Simulation summary

DFT (PBEsol) run on LiHfRhSn [F4̄3m] (remark: without LO-TO splitting) finished: top optical phonon = 397 cm-1
DFT (PBEsol) run on CuScTe2 [I-42d] (remark: without LO-TO splitting) finished: top optical phonon = 237 cm-1
DFT (PBEsol) run on Ag₂In₂Sb [P3̄m1] (remark: without LO-TO splitting) finished: top optical phonon = 127 cm-1
DFT (PBEsol) run on AuAgCuZn [F-43m] (remark: without LO-TO splitting) finished: top optical phonon = 177 cm-1